Relaxed structures from a DFT study of a Si vacancy near the interface of pseudomorphic Si on Si0.75Ge0.25(001)

They can include metastable forms and reference structures, such as a clean host or a free molecule. Learned potentials proposed many of the starting structures, and made any amorphous part.

A periodic cell (Ge30Si209, charge -1, net moment 1 μB), relaxed in HSE06:
239
Lattice="12.287 0 0 0 12.287 0 0 0 32.6992" pbc="T T T"
Si 7.989 0.596 0.697
Si 11.672 1.865 0.704
Si 3.067 3.053 0.721
Si 6.742 4.319 0.699
Ge 10.44 5.517 0.726
Si 1.851 6.736 0.719
Si 5.522 7.991 0.718
Ge 9.204 9.208 0.73
Ge 0.638 10.397 0.701
Si 4.311 11.665 0.725
Ge 0.015 0.019 2.093
Si 3.697 1.22 2.083
Ge 7.377 2.457 2.088
Si 11.07 3.658 2.113
Si 2.433 4.886 2.066
Si 6.163 6.156 2.059
Si 9.837 7.361 2.132
Si 1.245 8.547 2.11
Si 4.904 9.821 2.09
Si 8.548 11.072 2.092
Ge 4.295 5.532 3.443
Si 7.98 6.748 3.446
Si 1.887 0.609 3.465
Si 5.521 1.802 3.462
Si 9.247 3.049 3.479
Si 0.612 4.306 3.455
Si 11.691 7.957 3.47
Si 3.07 9.213 3.461
Si 6.731 10.442 3.461
Ge 10.4 11.671 3.495
Si 0.003 6.123 4.843
Si 3.648 7.38 4.828
Si 7.362 8.582 4.774
Si 11.078 9.79 4.811
Si 2.5 11.072 4.813
Si 6.151 12.283 4.835
Si 9.802 1.249 4.89
Ge 1.23 2.449 4.865
Ge 4.924 3.644 4.883
Ge 8.587 4.889 4.873
Si 7.953 0.656 6.223
Si 11.64 1.838 6.248
Si 10.475 5.5 6.229
Si 1.841 6.733 6.201
Ge 5.534 7.942 6.19
Ge 9.221 9.156 6.177
Ge 0.631 10.462 6.196
Si 4.308 11.729 6.191
Si 3.078 3.049 6.287
Si 6.765 4.201 6.316
Si 1.226 8.572 7.545
Si 0.002 0.027 7.609
Si 3.725 1.227 7.619
Si 11.048 3.673 7.61
Si 2.457 4.909 7.589
Si 6.139 6.077 7.59
Si 9.81 7.305 7.581
Ge 4.951 9.879 7.57
Ge 8.609 11.068 7.573
Si 7.271 2.351 7.713
Si 1.865 0.638 8.934
Si 9.178 3.041 8.935
Si 4.311 5.454 8.947
Si 7.967 6.725 8.927
Ge 3.042 9.234 8.947
Si 0.617 4.3 8.951
Ge 11.662 7.99 8.952
Si 6.749 10.565 8.984
Si 10.465 11.691 8.97
Ge 6.113 0.402 10.021
Si 9.816 1.232 10.312
Si 1.271 2.474 10.297
Si 4.909 3.643 10.33
Si 8.555 4.886 10.282
Si 0.026 6.13 10.321
Ge 3.7 7.324 10.339
Ge 7.37 8.633 10.295
Si 11.056 9.863 10.346
Si 2.416 11.102 10.316
Si 7.959 0.645 11.634
Ge 4.346 11.77 11.573
Ge 11.7 1.815 11.667
Si 3.074 3.087 11.688
Si 6.741 4.289 11.668
Ge 10.407 5.562 11.655
Si 1.828 6.736 11.716
Si 5.555 7.959 11.712
Si 9.215 9.261 11.698
Si 0.621 10.446 11.688
Si 3.648 1.244 13.041
Si 7.396 2.471 13.022
Si 9.781 7.417 13.047
Si 1.254 8.611 13.032
Ge 4.931 9.858 13.04
Si 8.585 11.107 13.028
Ge 11.056 3.696 13.089
Si 2.466 4.915 13.067
Si 6.153 6.125 13.062
Si 0.011 12.249 13.076
Si 1.851 0.579 14.412
Ge 5.526 1.856 14.414
Si 9.17 3.107 14.436
Si 0.65 4.305 14.429
Si 4.306 5.537 14.424
Si 7.976 6.773 14.428
Ge 11.659 8.029 14.407
Si 3.063 9.216 14.426
Si 6.792 10.467 14.433
Si 10.431 11.674 14.399
Ge 9.806 1.238 15.799
Ge 1.245 2.442 15.806
Si 4.919 3.721 15.809
Si 8.589 4.941 15.797
Ge 0.015 6.139 15.823
Si 3.697 7.382 15.781
Si 7.378 8.617 15.786
Si 11.038 9.877 15.805
Si 2.455 11.048 15.789
Si 6.14 12.273 15.806
Si 5.535 8.001 17.141
Si 4.293 11.668 17.149
Si 7.949 0.605 17.184
Si 11.665 1.849 17.195
Si 3.107 3.089 17.18
Si 6.758 4.321 17.159
Si 10.417 5.523 17.179
Si 1.886 6.777 17.18
Si 9.211 9.224 17.156
Si 0.608 10.461 17.151
Si 0 0.002 18.526
Si 3.697 1.229 18.514
Si 7.364 2.469 18.516
Si 11.049 3.692 18.533
Si 2.469 4.924 18.528
Si 6.143 6.162 18.511
Si 9.826 7.382 18.515
Si 1.232 8.618 18.512
Si 4.912 9.833 18.509
Si 8.592 11.056 18.524
Si 1.848 0.622 19.868
Si 5.53 1.847 19.875
Si 9.207 3.072 19.877
Si 0.616 4.311 19.871
Si 4.309 5.539 19.877
Si 7.984 6.769 19.87
Si 11.675 7.991 19.863
Si 3.072 9.226 19.869
Si 6.751 10.442 19.874
Si 10.44 11.671 19.872
Si 6.145 0.002 21.226
Si 9.827 1.228 21.226
Si 1.229 2.464 21.221
Si 4.916 3.691 21.227
Si 8.596 4.921 21.223
Si 0 6.151 21.223
Si 3.685 7.381 21.225
Si 7.368 8.604 21.23
Si 11.057 9.83 21.223
Si 2.461 11.067 21.225
Si 7.987 0.612 22.58
Si 11.673 1.845 22.574
Si 3.071 3.077 22.576
Si 6.758 4.302 22.58
Si 10.443 5.532 22.573
Si 1.842 6.763 22.577
Si 5.526 7.989 22.581
Si 9.215 9.216 22.578
Si 0.615 10.447 22.574
Si 4.302 11.678 22.579
Si -0.001 0.003 23.929
Si 3.685 1.233 23.929
Si 7.373 2.457 23.93
Si 11.058 3.688 23.928
Si 2.455 4.918 23.929
Si 6.142 6.144 23.932
Si 9.829 7.372 23.93
Si 1.228 8.605 23.93
Si 4.915 9.833 23.931
Si 8.602 11.058 23.934
Si 1.842 0.617 25.282
Si 5.529 1.842 25.282
Si 9.216 3.069 25.282
Si 0.613 4.302 25.282
Si 4.299 5.528 25.282
Si 7.987 6.755 25.283
Si 11.672 7.987 25.283
Si 3.071 9.218 25.282
Si 6.758 10.442 25.285
Si 10.445 11.674 25.285
Si 9.83 1.228 26.64
Si 1.228 2.459 26.637
Si 4.914 3.684 26.634
Si 8.599 4.91 26.636
Si 12.285 6.143 26.637
Si 3.685 7.372 26.632
Si 7.374 8.598 26.635
Si 11.059 9.829 26.637
Si 2.457 11.061 26.634
Si 6.141 12.285 26.636
Si 7.983 0.611 27.989
Si 11.675 1.843 27.993
Si 3.074 3.071 27.988
Si 6.755 4.294 27.989
Si 10.441 5.522 27.989
Si 1.844 6.758 27.987
Si 5.53 7.98 27.982
Si 9.216 9.214 27.99
Si 0.617 10.443 27.988
Si 4.299 11.671 27.99
Si 3.686 1.229 29.345
Si 7.366 2.45 29.345
Si 2.46 4.915 29.339
Si 6.136 6.136 29.338
Si 9.825 7.365 29.338
Si 1.233 8.6 29.341
Si 4.918 9.822 29.333
Si 8.6 11.057 29.344
Si 0.005 12.284 29.341
Si 11.058 3.684 29.35
Si 1.846 0.61 30.698
Si 5.525 1.839 30.706
Si 9.209 3.062 30.697
Si 0.623 4.299 30.695
Si 4.296 5.526 30.701
Si 7.976 6.753 30.687
Si 11.673 7.976 30.683
Si 3.084 9.204 30.692
Si 6.754 10.439 30.692
Si 10.448 11.674 30.691
Si 8.573 4.905 32.034
Si 0.021 6.147 32.043
Si 7.342 8.587 32.039
Si 11.055 9.818 32.019
Si 2.499 11.056 32.036
Si 9.833 1.223 32.057
Si 1.232 2.455 32.052
Si 4.902 3.682 32.06
Si 3.686 7.366 32.063
Si 6.143 12.277 32.054

A periodic cell (Ge30Si209, charge -2), relaxed in HSE06:
239
Lattice="12.287 0 0 0 12.287 0 0 0 32.6992" pbc="T T T"
Si 7.958 0.595 0.713
Si 11.628 1.862 0.733
Si 3.036 3.049 0.735
Si 6.715 4.311 0.714
Si 1.817 6.729 0.722
Si 5.498 7.985 0.724
Ge 0.586 10.401 0.739
Si 4.276 11.665 0.741
Ge 10.402 5.503 0.75
Ge 9.174 9.186 0.762
Ge 12.227 0.023 2.145
Si 3.658 1.218 2.104
Ge 7.338 2.45 2.112
Si 2.392 4.884 2.074
Si 6.136 6.152 2.07
Si 1.206 8.533 2.12
Si 4.872 9.812 2.095
Si 8.52 11.067 2.104
Si 11.011 3.647 2.153
Si 9.786 7.327 2.178
Ge 4.259 5.538 3.436
Si 1.835 0.613 3.481
Si 5.482 1.795 3.487
Si 9.186 3.029 3.541
Si 0.565 4.303 3.464
Si 7.929 6.692 3.511
Si 11.654 7.942 3.488
Si 3.033 9.206 3.46
Si 6.705 10.432 3.454
Ge 10.31 11.696 3.576
Si 3.617 7.379 4.83
Si 7.34 8.578 4.775
Si 11.049 9.786 4.82
Si 2.466 11.063 4.806
Si 6.133 12.26 4.837
Ge 1.148 2.45 4.88
Ge 4.867 3.66 4.88
Si 12.239 6.106 4.868
Si 9.641 1.254 5.025
Ge 8.477 4.811 4.993
Si 1.811 6.723 6.205
Ge 5.511 7.961 6.184
Ge 9.205 9.146 6.18
Ge 0.607 10.466 6.195
Si 4.271 11.745 6.155
Si 11.562 1.837 6.276
Si 3.017 3.041 6.254
Si 10.422 5.461 6.263
Si 7.733 0.731 6.417
Si 6.611 4.086 6.476
Si 1.226 8.58 7.539
Si 0.069 0.06 7.61
Si 3.986 1.339 7.554
Si 2.426 4.898 7.588
Si 6.097 6.098 7.58
Si 9.795 7.296 7.588
Ge 4.958 9.912 7.551
Ge 8.633 11.085 7.554
Si 10.906 3.627 7.671
Si 6.51 2.195 8.19
Si 2.024 0.705 8.851
Si 0.565 4.282 8.939
Si 7.961 6.678 8.925
Ge 11.665 7.989 8.945
Ge 3.058 9.253 8.931
Si 8.938 2.963 8.953
Si 4.292 5.493 8.956
Si 6.817 10.47 8.966
Si 10.51 11.712 8.96
Ge 6.329 0.268 10.044
Si 5.148 3.601 10.081
Si 9.861 1.255 10.303
Si 1.356 2.487 10.254
Si 8.59 4.869 10.299
Si 0.052 6.134 10.312
Ge 3.711 7.358 10.331
Ge 7.41 8.576 10.3
Si 11.091 9.877 10.331
Si 2.465 11.153 10.26
Si 3.251 3.1 11.53
Ge 4.405 11.807 11.518
Ge 11.776 1.824 11.626
Ge 10.444 5.573 11.645
Si 8.069 0.631 11.684
Si 6.759 4.331 11.657
Si 1.859 6.748 11.703
Si 5.579 7.962 11.709
Si 9.256 9.26 11.689
Si 0.675 10.473 11.654
Si 3.712 1.288 12.978
Si 7.434 2.496 12.996
Si 2.562 4.893 12.979
Si 9.824 7.423 13.041
Si 1.294 8.632 13.008
Ge 4.984 9.889 13.003
Ge 11.112 3.698 13.058
Si 6.184 6.139 13.068
Si 8.646 11.088 13.055
Si 0.058 12.262 13.053
Si 1.913 0.599 14.365
Ge 5.572 1.867 14.391
Si 9.216 3.115 14.408
Si 0.73 4.301 14.365
Si 4.337 5.546 14.41
Si 8.014 6.786 14.42
Ge 11.703 8.046 14.392
Si 3.11 9.239 14.395
Si 6.829 10.472 14.432
Si 10.493 11.675 14.4
Ge 9.842 1.247 15.78
Ge 1.291 2.45 15.773
Si 4.954 3.728 15.792
Si 8.631 4.946 15.778
Ge 0.075 6.135 15.776
Si 3.729 7.397 15.758
Si 7.411 8.622 15.783
Si 11.084 9.882 15.806
Si 2.498 11.067 15.76
Si 6.174 12.284 15.793
Si 6.794 4.327 17.142
Si 10.467 5.528 17.147
Si 5.563 8.005 17.131
Si 9.245 9.233 17.148
Si 0.654 10.474 17.137
Si 4.326 11.677 17.137
Si 7.984 0.614 17.17
Si 11.705 1.859 17.169
Si 3.142 3.095 17.165
Si 1.921 6.79 17.16
Si 0.029 0.013 18.511
Si 3.722 1.235 18.504
Si 7.391 2.475 18.504
Si 11.082 3.698 18.514
Si 2.498 4.932 18.511
Si 6.17 6.163 18.499
Si 9.861 7.382 18.496
Si 1.262 8.626 18.499
Si 4.936 9.838 18.499
Si 8.618 11.063 18.516
Si 1.871 0.629 19.861
Si 5.554 1.852 19.866
Si 9.234 3.079 19.862
Si 0.642 4.319 19.858
Si 4.333 5.543 19.867
Si 8.012 6.771 19.855
Si 11.701 7.999 19.852
Si 3.096 9.23 19.863
Si 6.773 10.448 19.865
Si 10.466 11.68 19.861
Si 6.16 0.005 21.22
Si 9.844 1.234 21.217
Si 1.246 2.47 21.214
Si 4.932 3.693 21.221
Si 8.614 4.923 21.213
Si 0.018 6.156 21.214
Si 3.702 7.382 21.219
Si 7.386 8.605 21.219
Si 11.073 9.835 21.214
Si 2.475 11.07 21.218
Si 8.001 0.616 22.574
Si 11.686 1.851 22.569
Si 3.084 3.08 22.573
Si 6.773 4.305 22.574
Si 10.457 5.537 22.568
Si 1.856 6.766 22.573
Si 5.542 7.991 22.575
Si 9.228 9.22 22.572
Si 0.627 10.451 22.57
Si 4.314 11.681 22.575
Si 0.004 0.004 23.926
Si 3.689 1.233 23.929
Si 7.378 2.458 23.928
Si 11.063 3.69 23.926
Si 2.46 4.919 23.929
Si 6.147 6.144 23.93
Si 9.834 7.374 23.927
Si 1.232 8.606 23.928
Si 4.92 9.833 23.929
Si 8.606 11.059 23.931
Si 1.843 0.617 25.284
Si 5.53 1.843 25.283
Si 9.218 3.071 25.282
Si 0.614 4.302 25.285
Si 4.301 5.529 25.284
Si 7.989 6.758 25.284
Si 11.673 7.988 25.284
Si 3.073 9.218 25.283
Si 6.759 10.444 25.285
Si 10.447 11.675 25.285
Si 9.823 1.227 26.642
Si 1.22 2.456 26.642
Si 4.906 3.682 26.638
Si 8.592 4.909 26.639
Si 12.279 6.142 26.641
Si 3.678 7.371 26.637
Si 7.366 8.598 26.64
Si 11.052 9.828 26.641
Si 2.45 11.058 26.64
Si 6.133 12.284 26.641
Si 7.974 0.611 27.994
Si 11.663 1.839 28
Si 3.062 3.068 27.996
Si 6.745 4.294 27.994
Si 10.432 5.521 27.994
Si 1.834 6.755 27.995
Si 5.518 7.982 27.991
Si 9.205 9.214 27.996
Si 0.607 10.44 27.996
Si 4.287 11.671 27.999
Si 2.439 4.909 29.35
Si 6.119 6.134 29.345
Si 9.807 7.362 29.344
Si 4.897 9.821 29.348
Si 3.664 1.225 29.358
Si 7.348 2.448 29.352
Si 11.04 3.679 29.357
Si 1.215 8.595 29.353
Si 8.582 11.055 29.353
Si 12.271 12.277 29.355
Si 1.819 0.607 30.716
Si 5.504 1.837 30.716
Si 9.188 3.058 30.705
Si 0.598 4.292 30.709
Si 4.277 5.521 30.709
Si 7.957 6.75 30.696
Si 11.65 7.969 30.695
Si 3.058 9.205 30.711
Si 6.734 10.439 30.704
Si 10.424 11.665 30.71
Si 8.544 4.899 32.044
Si 11.022 9.802 32.042
Si 9.803 1.219 32.07
Si 1.195 2.449 32.075
Si 4.875 3.678 32.073
Si 12.272 6.137 32.058
Si 3.66 7.358 32.073
Si 7.32 8.584 32.05
Si 2.458 11.053 32.063
Si 6.114 12.275 32.069

A periodic cell (Ge30Si209, charge -2), relaxed in HSE06:
239
Lattice="12.287 0 0 0 12.287 0 0 0 32.6992" pbc="T T T"
Si 7.974 0.639 0.712
Si 11.662 1.899 0.716
Si 3.056 3.095 0.738
Si 6.73 4.361 0.716
Ge 10.423 5.557 0.738
Si 1.838 6.793 0.749
Si 5.507 8.043 0.743
Ge 9.185 9.265 0.745
Ge 0.61 10.444 0.729
Si 4.298 11.709 0.742
Ge 12.265 0.062 2.134
Si 3.683 1.263 2.104
Ge 7.359 2.498 2.107
Si 11.056 3.693 2.118
Si 2.422 4.936 2.083
Si 6.15 6.204 2.074
Si 9.828 7.417 2.131
Si 4.893 9.88 2.125
Si 8.523 11.128 2.124
Si 1.238 8.614 2.152
Si 7.974 6.821 3.444
Si 1.868 0.648 3.48
Si 5.501 1.856 3.491
Si 9.236 3.09 3.489
Si 0.591 4.351 3.459
Ge 4.282 5.586 3.464
Si 11.667 8.013 3.486
Si 3.065 9.3 3.515
Si 6.708 10.521 3.509
Ge 10.349 11.739 3.556
Ge 8.604 4.963 4.84
Si 12.279 6.173 4.846
Si 3.641 7.444 4.848
Si 7.35 8.647 4.79
Si 11.052 9.841 4.841
Si 6.114 0.076 4.908
Ge 1.197 2.488 4.854
Ge 4.901 3.698 4.91
Si 2.513 11.171 4.895
Si 9.723 1.321 4.972
Si 10.473 5.546 6.235
Si 1.829 6.775 6.201
Ge 5.521 8.036 6.211
Ge 9.19 9.226 6.216
Ge 0.617 10.496 6.213
Si 11.623 1.87 6.256
Si 3.019 3.084 6.28
Si 6.788 4.332 6.263
Si 4.289 11.905 6.333
Si 7.845 0.802 6.358
Si 12.267 0.049 7.619
Si 11.066 3.71 7.612
Si 2.461 4.949 7.567
Si 6.118 6.149 7.575
Si 9.793 7.346 7.594
Si 1.219 8.596 7.551
Ge 4.918 9.965 7.601
Ge 8.559 11.154 7.617
Si 3.762 1.474 7.827
Si 7.163 2.623 7.835
Si 1.849 0.626 8.928
Si 9.203 3.099 8.935
Si 0.648 4.287 8.947
Si 4.398 5.216 8.892
Si 7.955 6.742 8.933
Ge 11.664 7.988 8.958
Ge 3.063 9.154 8.966
Si 6.707 10.632 9.032
Si 10.453 11.708 8.986
Si 5.194 2.896 9.638
Ge 6.068 0.368 10.291
Si 9.793 1.246 10.314
Si 1.274 2.439 10.309
Si 8.569 4.902 10.302
Si 0.048 6.113 10.314
Ge 3.759 7.156 10.286
Ge 7.354 8.657 10.301
Si 11.052 9.859 10.348
Si 2.424 11.058 10.306
Si 3.269 2.949 11.455
Si 6.68 4.086 11.452
Si 8.005 0.599 11.715
Ge 11.693 1.794 11.662
Ge 10.435 5.548 11.653
Si 1.877 6.665 11.69
Si 5.564 7.866 11.693
Si 9.222 9.231 11.7
Si 0.632 10.411 11.682
Ge 4.305 11.649 11.674
Si 2.569 4.771 12.925
Si 6.161 5.957 12.934
Si 3.634 1.212 13.022
Si 7.42 2.463 13.007
Si 9.794 7.383 13.041
Si 1.279 8.552 13.005
Ge 11.07 3.672 13.085
Ge 4.93 9.736 13.065
Si 8.619 11.05 13.063
Si 0.018 12.219 13.069
Si 0.727 4.242 14.347
Si 1.856 0.548 14.409
Ge 5.537 1.813 14.38
Si 9.185 3.082 14.433
Si 4.327 5.465 14.357
Si 7.959 6.683 14.355
Ge 11.682 7.987 14.389
Si 3.059 9.147 14.44
Si 6.796 10.406 14.43
Si 10.46 11.629 14.415
Si 7.383 8.536 15.746
Ge 9.818 1.206 15.79
Ge 1.253 2.41 15.794
Si 4.931 3.676 15.781
Si 8.603 4.909 15.786
Ge 0.063 6.076 15.767
Si 3.71 7.301 15.753
Si 11.066 9.826 15.805
Si 2.463 11.007 15.777
Si 6.145 12.232 15.784
Si 6.765 4.286 17.141
Si 10.45 5.487 17.142
Si 5.54 7.951 17.116
Si 9.217 9.168 17.125
Si 4.301 11.634 17.136
Si 7.954 0.568 17.166
Si 11.674 1.824 17.186
Si 3.12 3.056 17.164
Si 1.902 6.727 17.163
Si 0.625 10.425 17.152
Si 3.704 1.198 18.501
Si 7.37 2.436 18.501
Si 11.056 3.666 18.522
Si 2.478 4.886 18.522
Si 6.152 6.125 18.499
Si 9.85 7.342 18.493
Si 1.25 8.577 18.499
Si 4.921 9.793 18.487
Si 8.598 11.012 18.497
Si 0.009 12.262 18.517
Si 1.855 0.6 19.861
Si 5.535 1.823 19.865
Si 9.21 3.05 19.864
Si 0.62 4.287 19.865
Si 4.316 5.515 19.87
Si 7.998 6.74 19.851
Si 11.687 7.967 19.852
Si 3.084 9.198 19.859
Si 6.757 10.414 19.856
Si 10.442 11.644 19.854
Si 9.829 1.206 21.213
Si 1.233 2.443 21.217
Si 4.921 3.67 21.221
Si 8.601 4.9 21.215
Si 0.007 6.131 21.218
Si 3.693 7.36 21.22
Si 7.378 8.58 21.215
Si 11.065 9.81 21.212
Si 2.468 11.045 21.215
Si 6.151 12.265 21.213
Si 7.988 0.6 22.572
Si 11.672 1.832 22.567
Si 3.072 3.067 22.573
Si 6.76 4.292 22.576
Si 10.445 5.521 22.569
Si 1.846 6.754 22.574
Si 5.534 7.977 22.574
Si 9.219 9.205 22.57
Si 0.618 10.437 22.567
Si 4.306 11.666 22.572
Si 3.687 1.225 23.926
Si 7.374 2.448 23.927
Si 11.058 3.68 23.925
Si 2.457 4.912 23.929
Si 6.144 6.137 23.931
Si 9.83 7.365 23.928
Si 1.229 8.599 23.927
Si 4.918 9.825 23.927
Si 8.604 11.05 23.929
Si 0.001 12.282 23.926
Si 1.841 0.62 25.282
Si 5.527 1.845 25.282
Si 9.213 3.072 25.283
Si 0.61 4.305 25.282
Si 4.297 5.532 25.284
Si 7.986 6.758 25.285
Si 11.67 7.99 25.283
Si 3.07 9.221 25.281
Si 6.757 10.445 25.284
Si 10.444 11.676 25.285
Si 6.139 0.004 26.638
Si 9.829 1.235 26.643
Si 1.227 2.467 26.64
Si 4.912 3.691 26.638
Si 8.596 4.916 26.64
Si 12.282 6.15 26.641
Si 3.681 7.38 26.636
Si 7.37 8.604 26.64
Si 11.056 9.835 26.64
Si 2.455 11.067 26.636
Si 7.978 0.627 27.993
Si 11.671 1.862 27.999
Si 3.068 3.089 27.996
Si 6.748 4.311 27.997
Si 10.435 5.539 27.996
Si 1.837 6.775 27.994
Si 5.521 7.998 27.99
Si 9.21 9.23 27.996
Si 0.612 10.459 27.993
Si 4.293 11.688 27.994
Si 0 0.019 29.348
Si 6.126 6.158 29.349
Si 9.816 7.385 29.348
Si 4.907 9.843 29.344
Si 3.681 1.249 29.353
Si 7.361 2.469 29.352
Si 11.054 3.706 29.361
Si 2.454 4.937 29.351
Si 1.224 8.621 29.352
Si 8.593 11.077 29.351
Si 1.838 0.639 30.709
Si 5.517 1.869 30.716
Si 9.2 3.09 30.707
Si 0.615 4.332 30.712
Si 4.286 5.559 30.718
Si 7.963 6.785 30.7
Si 11.659 8.006 30.696
Si 3.069 9.238 30.709
Si 6.742 10.47 30.701
Si 10.439 11.704 30.698
Si 8.56 4.937 32.044
Si 11.04 9.854 32.032
Si 6.133 0.023 32.067
Si 9.823 1.254 32.069
Si 1.225 2.486 32.066
Si 4.893 3.715 32.074
Si 0.014 6.186 32.064
Si 3.674 7.406 32.084
Si 7.327 8.625 32.055
Si 2.481 11.092 32.059

A periodic cell (Ge30Si209, charge -2, net moment 2 μB), relaxed in HSE06:
239
Lattice="12.287 0 0 0 12.287 0 0 0 32.6992" pbc="T T T"
Si 7.981 0.603 0.711
Si 11.666 1.87 0.719
Si 3.064 3.059 0.735
Si 6.736 4.324 0.712
Ge 10.431 5.523 0.737
Si 1.85 6.746 0.737
Si 5.516 7.997 0.735
Ge 9.194 9.214 0.748
Ge 0.632 10.404 0.715
Si 4.306 11.673 0.739
Ge 0.012 0.025 2.112
Si 3.693 1.227 2.101
Ge 7.367 2.462 2.104
Si 11.059 3.665 2.124
Si 2.432 4.894 2.082
Si 6.156 6.16 2.075
Si 9.826 7.364 2.148
Si 1.249 8.561 2.13
Si 4.9 9.831 2.108
Si 8.536 11.081 2.112
Si 1.884 0.618 3.485
Si 5.514 1.81 3.488
Si 9.237 3.054 3.495
Si 0.602 4.313 3.461
Ge 4.293 5.533 3.468
Si 7.971 6.746 3.467
Si 11.686 7.965 3.476
Si 3.069 9.241 3.491
Si 6.718 10.457 3.487
Ge 10.392 11.68 3.511
Si 12.281 6.131 4.848
Si 3.645 7.393 4.839
Si 7.355 8.587 4.787
Si 11.082 9.797 4.819
Si 6.131 0.007 4.874
Si 9.787 1.255 4.909
Ge 1.221 2.464 4.872
Ge 4.904 3.642 4.919
Ge 8.563 4.88 4.905
Si 2.526 11.109 4.861
Si 11.633 1.841 6.25
Si 10.469 5.497 6.235
Si 1.831 6.748 6.204
Ge 5.527 7.959 6.209
Ge 9.226 9.153 6.18
Ge 0.632 10.478 6.203
Si 7.943 0.662 6.251
Si 3.049 3.036 6.314
Si 4.296 11.835 6.283
Si 6.749 4.169 6.366
Si 1.226 8.586 7.548
Si 0.008 0.04 7.618
Si 11.049 3.673 7.616
Si 2.449 4.926 7.58
Si 6.121 6.077 7.602
Si 9.808 7.301 7.586
Ge 4.951 9.917 7.578
Ge 8.615 11.059 7.577
Si 3.843 1.385 7.785
Si 7.237 2.306 7.801
Si 1.885 0.673 8.904
Si 9.187 3.025 8.939
Si 7.968 6.699 8.927
Si 0.62 4.303 8.951
Si 4.295 5.445 8.96
Ge 11.663 7.99 8.952
Ge 3.045 9.249 8.951
Si 6.774 10.531 8.997
Si 10.472 11.689 8.97
Ge 6.217 0.397 9.988
Si 4.892 3.485 10.136
Si 9.832 1.222 10.323
Si 1.271 2.474 10.298
Si 8.543 4.859 10.283
Si 0.022 6.128 10.321
Ge 3.696 7.329 10.329
Ge 7.383 8.601 10.296
Si 11.066 9.863 10.346
Si 2.425 11.136 10.296
Ge 4.382 11.795 11.527
Si 3.104 3.099 11.638
Si 6.673 4.23 11.583
Ge 10.399 5.552 11.649
Si 7.993 0.613 11.655
Ge 11.711 1.813 11.668
Si 1.829 6.737 11.711
Si 5.555 7.947 11.707
Si 9.226 9.249 11.698
Si 0.64 10.454 11.678
Si 3.657 1.255 13.007
Si 7.393 2.466 12.99
Si 2.476 4.903 13.042
Si 6.148 6.08 13.017
Si 9.786 7.405 13.044
Si 1.26 8.615 13.024
Ge 4.941 9.87 13.011
Si 8.61 11.088 13.044
Ge 11.056 3.691 13.086
Si 0.021 12.247 13.074
Si 1.871 0.578 14.394
Ge 5.531 1.85 14.394
Si 9.161 3.105 14.418
Si 0.66 4.3 14.412
Si 4.309 5.529 14.407
Si 7.965 6.752 14.402
Ge 11.666 8.025 14.4
Si 3.077 9.218 14.411
Si 6.796 10.459 14.426
Si 10.45 11.663 14.406
Ge 9.806 1.237 15.785
Ge 1.252 2.437 15.792
Si 4.923 3.715 15.795
Si 8.59 4.936 15.787
Ge 0.024 6.132 15.811
Si 3.705 7.378 15.765
Si 7.377 8.601 15.769
Si 11.05 9.867 15.809
Si 2.464 11.047 15.777
Si 6.143 12.269 15.794
Si 5.537 7.995 17.134
Si 9.21 9.213 17.144
Si 0.621 10.456 17.147
Si 4.299 11.665 17.142
Si 7.951 0.601 17.175
Si 11.668 1.847 17.181
Si 3.112 3.085 17.171
Si 6.759 4.316 17.151
Si 10.421 5.52 17.167
Si 1.894 6.774 17.169
Si 0.003 0.001 18.517
Si 3.7 1.226 18.508
Si 7.366 2.465 18.509
Si 11.053 3.689 18.524
Si 2.474 4.921 18.521
Si 6.145 6.156 18.506
Si 9.829 7.376 18.508
Si 1.241 8.613 18.508
Si 4.917 9.828 18.503
Si 8.593 11.049 18.514
Si 1.85 0.62 19.863
Si 5.533 1.844 19.871
Si 9.21 3.068 19.87
Si 0.619 4.309 19.864
Si 4.312 5.536 19.874
Si 7.987 6.764 19.865
Si 11.68 7.988 19.857
Si 3.078 9.222 19.867
Si 6.754 10.438 19.869
Si 10.443 11.667 19.864
Si 6.148 -0.001 21.223
Si 9.829 1.224 21.221
Si 1.232 2.462 21.217
Si 4.919 3.688 21.225
Si 8.599 4.917 21.22
Si 0.003 6.149 21.22
Si 3.689 7.377 21.224
Si 7.371 8.601 21.227
Si 11.061 9.827 21.219
Si 2.463 11.064 21.221
Si 7.99 0.61 22.578
Si 11.674 1.843 22.571
Si 3.072 3.076 22.576
Si 6.761 4.3 22.579
Si 10.446 5.53 22.572
Si 1.845 6.761 22.577
Si 5.53 7.987 22.581
Si 9.218 9.214 22.577
Si 0.617 10.446 22.573
Si 4.304 11.676 22.578
Si 0.001 0.002 23.929
Si 3.686 1.232 23.931
Si 7.375 2.455 23.931
Si 11.059 3.686 23.928
Si 2.457 4.917 23.931
Si 6.144 6.143 23.934
Si 9.831 7.37 23.931
Si 1.229 8.604 23.931
Si 4.916 9.832 23.933
Si 8.604 11.056 23.934
Si 1.843 0.617 25.285
Si 5.53 1.842 25.284
Si 9.217 3.069 25.285
Si 0.614 4.302 25.285
Si 4.3 5.529 25.285
Si 7.989 6.755 25.286
Si 11.673 7.987 25.286
Si 3.072 9.218 25.285
Si 6.759 10.443 25.287
Si 10.447 11.674 25.288
Si 9.83 1.229 26.645
Si 1.228 2.459 26.642
Si 4.914 3.684 26.639
Si 8.599 4.91 26.641
Si 12.285 6.143 26.642
Si 3.684 7.373 26.636
Si 7.375 8.598 26.64
Si 11.059 9.829 26.642
Si 2.457 11.061 26.639
Si 6.141 12.286 26.64
Si 7.982 0.613 27.995
Si 11.674 1.846 28.001
Si 3.072 3.073 27.995
Si 6.754 4.296 27.995
Si 10.44 5.524 27.996
Si 1.843 6.761 27.994
Si 5.528 7.983 27.988
Si 9.215 9.216 27.997
Si 0.616 10.445 27.995
Si 4.297 11.674 27.996
Si 2.457 4.918 29.348
Si 6.132 6.139 29.345
Si 9.822 7.367 29.347
Si 4.915 9.824 29.341
Si 0.002 -0.001 29.351
Si 3.683 1.231 29.353
Si 7.364 2.452 29.353
Si 11.056 3.686 29.36
Si 1.23 8.603 29.351
Si 8.597 11.059 29.353
Si 1.842 0.615 30.709
Si 5.522 1.843 30.715
Si 9.206 3.065 30.707
Si 0.62 4.305 30.708
Si 4.293 5.531 30.712
Si 7.971 6.758 30.696
Si 11.668 7.98 30.695
Si 3.081 9.21 30.703
Si 6.75 10.443 30.702
Si 10.444 11.677 30.703
Si 8.565 4.91 32.043
Si 11.047 9.821 32.035
Si 2.495 11.061 32.048
Si 9.828 1.226 32.07
Si 1.227 2.46 32.066
Si 4.897 3.686 32.071
Si 0.019 6.154 32.06
Si 3.682 7.371 32.076
Si 7.336 8.591 32.052
Si 6.138 12.282 32.066
